Simulation summary

At the HSE06 with spin-orbit coupling where it matters level, Tl2O (#164) shows a me* of 0.21 m0.
At the HSE06 level, Ag2MgSnTe4 (I-4) shows a calculated energy band gap of 1.09 eV.
According to HSE06+D3, KZnInAs2 (Pnma) has a volume of 24.1 A^3/atom.
According to PBEsol, Ti3NbW2C6 (C2/m) has a calculated energy band gap of 0.00 eV.
According to r2SCAN+rVV10, As2S3 (P63) has a net spin moment of 0.00 μ_B/atom.
At the r2SCAN level, La3Mg2Sb3O14 (#166) shows a net spin moment of 0.00 μ_B/atom.
At the Boltzmann equation in r2SCAN level, ordered NaInSb3.5As0.5 (#11) (temperature: 300) shows an average lattice thermal conductivity at room temperature from the Boltzmann transport equation with r2SCAN of 0.76 W/mK, a lattice contribution to the thermal conductivity along the least conducting axis at room temperature, calculated by solving the BTE with the r²SCAN functional of 0.37 W/mK, a lattice thermal conductivity anisotropy ratio κ_max/κ_min at room temperature (BTE, r2SCAN) of 4.09, an average phonon broadening relative to mode frequency at room temperature from the BTE with the r2SCAN functional of 4.72 % and a fraction of the phonon thermal conductivity carried by interband tunneling at room temperature (r2SCAN BTE) of 16.51 %.
At the strained cells' stresses (r2SCAN) level, ordered AgInTe1.5Se0.5 (#5) (temperature: 900, bands: hse06, carriers: holes, doping: 19) shows a P-wave modulus M as provided to AMSET of 62 GPa.